Simulation summary

With DFT-LDA, we obtain for Al3B4N6As [R3m] a DOS near EF (about ±0.4 eV) of 0.056 states/eV per atom.
With hybrid DFT (HSE06), we obtain for Ca-site Sr (Sr_Ca) (15-fold site) in Ca₂Ni₁₂P₇ [P6̄, No. 174] (substitution level 1/4) a substitution energy of 0.76 eV.
Calculations on the (101̄0) surface plane of Fe₃As [P6₃/mmc, No. 194] (thickness t = 4.3 Å) with optB86b-vdW yield a vacuum work function of 4.73 eV.
With EV93, we obtain for Ag₂ZnCoTeO₆ [C2, No. 5] a maximum local spin moment of 2.609 Bohr magnetons and a median optical transition energy of 6.389 eV.